| crystal | system | method | remark | energy required to desorb both gaseous products [eV] |
|---|---|---|---|---|
| α-quartz SiO2 (10-10) slab, vicinal silanol coverage 7.6 nm⁻² | etch step (*O)Si(OH)3 + H2O(g) + H2O(g) → *OH + H2O(g) + Si(OH)4(g) (H2O breaking the last Si-O back bond, with a second H2O as the proton's relay; once the site has reacted with 2 H2O), 1.31 nm² cell | r2SCAN+rVV10 | not checked against measurements; a better way to the gas may need less; other bonds change too | 1.94 |